DFT results

Within r²SCAN-D4/SMD//B3LYP-D4 with no outer waters, the formation of [Ru(C2H3N3)2(H2O)4]²⁺ from [Ru(C2H3N3)(H2O)5]²⁺ and C2H3N3 in aqueous solution with release of H2O (ligand, in any protonation state: 1,2,4-triazole) (remark: the same calculation in ωB97M-V/SMD missed its lab check; the method's mean absolute error on like measurements is 10.1 log units) is found to have a log10 of the binding constant at 25 °C of 9.1.